Simulation summary

Li2H4O2BrCl in P21/m; PBEsol; mean interatomic distance between chlorine and its 2 nearest neighbouring atoms 2.157 angstrom; mean interatomic distance between bromine and its 2 nearest neighbouring atoms 2.240 angstrom